Calculated properties

DFT-PBEsol gives NaAuTe (P63/mmc) a C44 of 6.13 GPa, a ν_VRH of 0.337, a polycrystalline P-wave velocity of 2.698 km s⁻¹, a transverse sound velocity vt of the polycrystalline aggregate of 1.336 km s⁻¹ and a ΘD (elastic) of 150.4 K.